Computed values

Within DFT-r2SCAN, BeCs₄As₂ (R3̄m, #166) is found to have a me* of 0.33 mₑ.

Al₂Pt₂CoLa (Cccm, #66) was studied in DFT-PBEsol, where its E_form equals -0.86 eV per atom.

BaFCl (P4/nmm, #129) (at the lattice parameters of EuFCl) was studied in DFT-HSE06, where its calculated lowest direct bandgap equals 6.468 eV.

Within DFT-PBEsol, ZnMg₃SeTe₃ (Cm, #8) (biaxial ε∥ = -1.5%, (100) plane) is found to have an elastic strain energy of 3.159 meV/atom and a mean in-plane stress σ∥ (positive = tensile) of -1.137 GPa.